DFT-PBEsol gives Fe2Co3Cu3 [P-4m2] a magnetization M of 1.26 μB per atom.

hybrid DFT (HSE06) predicts that MoNi3 [R-3m, #166] has a magnetization M of 0.53 μB per atom.

DFT-PBEsol gives Mn2Co4AlGe [P4/mmm] (-1.5% uniaxial strain along [001]) a magnetization M of 1.13 μB per atom.

DFT (r2SCAN) predicts that IrCo8 [I4/mmm, #139] (16 GPa) has a magnetization M of 1.73 μB per atom.